First-principles data

amorphous Al₂O₃ film surface with an areal OH density of 7.2/nm², reaction O-H* + SiMe2(NMe2)2 → O-SiMe2(NMe2)* + HNMe2 (SiMe2(NMe2)2 = bis(dimethylamino)dimethylsilane), 1.11 nm² periodic slab model by optB88-vdW//r2SCAN+rVV10 (remark: not checked against measurements; one patch of a glass that a learned potential made; the gaseous product is hardly bound there; the slab has a lower form) -> reaction energy (from the separated reactants to the adsorbed products) -0.84 eV
CH₂* → CH* + H* over Ir(111) with a CH precoverage of 7.8 per nm², periodic surface cell of 1.03 square nanometres by r2SCAN+rVV10//rev-vdW-DF2 (remark: not checked against measurements) -> reaction energy (each species adsorbed separately) -0.33 eV
the reaction C6H6* → CHCHCHCHCHCH* on Al-terminated γ-TiAl(110) by rev-vdW-DF2 (remark: not checked against measurements) -> reaction energy (each species adsorbed separately) 0.41 eV
amorphous phase of TiSi₂O₆, reaction Ti-O + H2O → Ti-OH + H-O of one molecule with one Ti-O bond, for one 1.75 Å Ti–O bond chosen for its low-energy transition state, attacked Ti coordinated by 4 O, leaving O by 2 Ti, Ti–O–Ti angle 99° by r2SCAN+rVV10 (remark: this method missed its lab check on reaction energies; a learned potential made the glass; other bonds change too; the search is unsure in glasses with a metal; the attacked bond doesn't fully break; counted from a lower form of the glass) -> reaction energy (from the free gas and the empty glass, negative if favourable) -1.27 eV